Computed values

Formula, System, Theory, Remark, Lower limit of log10 of the uptake-rate ratio Cu(111)/Ta2O5 at 150 °C, Lower limit of log10 of the uptake-rate ratio Cu(111)/Ta2O5 at 250 °C, Lower limit of log10 of the uptake-rate ratio Cu(111)/Ta2O5 at 350 °C, "Orders of magnitude by which uptake on Cu(111) is faster than on Ta2O5 at 150 °C, upper limit", "Orders of magnitude by which uptake on Cu(111) is faster than on Ta2O5 at 250 °C, upper limit", "Orders of magnitude by which uptake on Cu(111) is faster than on Ta2O5 at 350 °C, upper limit"
clean Cu(111) vs. amorphous Ta2O5 with 4.7 OH/nm², "initial uptake of dichlorobis(cyclopentadienyl)hafnium with no inhibitor, under 10 Pa of precursor", transition-state theory on r2SCAN+rVV10 (no better than guessing on published processes), "this method missed its lab check on sticking probabilities; first steps on ideal surfaces, not a film's selectivity; one patch of a glass that a learned potential made; the limits are for a further step that takes 1 s or no time; the slab has a lower form; this approach missed its lab check on selectivity; uptake on Cu(111) may be too high", -3.1, -5.3, -4.6, 0.0, 0.1, 0.5